HSE06 hybrid DFT predicts that monoclinic BaCaN12 (Pm) has a mean distance from Ba to its 9 nearest neighbours of 2.902 Å and a mean distance from Ca to its 9 nearest neighbours of 2.741 Å.